Calculated properties

With DD-PBE0 on HSE06 geometries, we obtain for the Mn-vacancy pair (Mn_Ga–V_N) in wurtzite gallium nitride (charge 0, spin 5/2, about Cs symmetry, nucleus: Ga with 4 N at 1.91 to 1.96 Å, 3.19 Å from the atom with the most spin, mean of 2 alike) (remark: the isotropic part lacks core polarization) an isotropic hf interaction constant a of ⁶⁹Ga of 8.99 MHz and a dipolar hyperfine coupling T(⁶⁹Ga) (A∥ = A_iso + 2T) of 0.69 MHz.